inverse spinel nickel ferrite [Imma] by HSE06, on the structure from r2SCAN+U -> high-frequency dielectric constant (HSE06) 5.34; vs experiment: NiFe2O4 (spinel, Fd-3m): electronic permittivity = 7 (at 5000 nm, real part at about 5 um, above lattice modes, infrared optical constants)
Tl$_2$SeBr$_4$ [I4/mmm] by HSE06, on the structure from HSEsol -> high-frequency dielectric constant (HSE06) 4.57